formula, system, method, remark, binding energy Eb of the hafnium 4f7/2 level with respect to the vacuum level of the surface without adsorbates (calibrated to one measured line) [eV]
hydroxyl-covered monoclinic HfO2(-111) with OH densities of 2.3 nm⁻² (terminal) and 2.3 nm⁻² (bridging), "surface Hf atom (bonded to 6 O, and to N of the adsorbate; 1.6 Å below the adsorbate-free surface's top heavy atom) beside the adsorbed product of the step (O)2Hf(NMe2)2* + H2O → (O)2Hf(NMe2)(OH)* + HNMe2 (earlier: Hf(NMe2)4 binds at O-H and loses NMe2 as HNMe2, then the grafted group loses NMe2 as HNMe2 to another O-H), coverage 0.76 per nm²", r2SCAN ΔSCF on r2SCAN+rVV10 geometries, "its lab check passed, but had no case like this; its calibration, in a metal, may not carry over; the product may have lower forms; less sure for a transition metal in a compound", 21.41